Simulation summary

| Compound | Space group | Theory | Volume [Å³/atom] |
|---|---|---|---|
| Al2In3AsP4 | Cm | PBE | 25 |